Calculated properties

r²SCAN, of the electrons alone, at long wavelengths gives NaScF<sub>4</sub> (Cc) a refr. index of 1.499 and a birefringence of 0.045. In experiments on NaScF4 (hexagonal), the refractive index is 1.431 (at 589 nm, in the basal plane). r²SCAN, of the electrons alone, at long wavelengths predicts that BiZr3F15 (R3m) has a refr. index of 1.623 and a birefringence of 0.001.